Simulation summary

When SnHgCu2Te4 (I-42m, no. 121) is calculated with MACE-MPA-0 (machine-learned potential), the formation energy is -0.18 eV per atom.

We ran r²SCAN on Ga4PAs2Sb (P-4m2, no. 115) and found that its lattice constant a is 4.055 Å, its lattice constant c is 11.44 Å, its density is 5.134 g/cm³ and its mean distance to the nearest neighbour is 2.460 Å.

We ran PET-MAD-S 1.6 (machine-learned potential) on InLa7 (Fm-3m, no. 225) (+4.5% [110] uniaxial strain) (remark: doubtful: this method may have relaxed the cell to another structure than the given one) and found that its energy relative to the unstrained cell is -4.419 meV/atom and its uniaxial stress, positive in tension is 0.100 GPa.

When Cu3Mg2Sb (R-3m, no. 166) is calculated with r²SCAN, the formation energy is -0.07 eV per atom.

When Sn3HfO8 (C222, no. 21) is calculated with HSE06+BSE, the refractive index at 589 nm with excitons is 1.999.

We ran HSE06+D3 on BClBrI (P2_1/m, no. 11) (under an applied pressure of 2 GPa) and found that its longest distance from B to its first shell of neighbours is 2.099 Å and its change in volume is -22.07 %.

We ran r²SCAN+rVV10 on W2MoPt (Pmmm) and found that its volume is 15.5 Å³ per atom.

We ran MACE-MPA-0 (machine-learned potential) on RbSnP (R3m) and found that its formation energy is -0.36 eV per atom.